DFT results

## BFeHO9P2Rb [#14]
r2SCAN+U results
elastic modulus c11: 98.1 GPa
elastic modulus c12: 21.6 GPa
elastic modulus c13: 39.4 GPa
elastic modulus c22: 59.6 GPa
elastic modulus c23: 33.1 GPa
elastic modulus c33: 126 GPa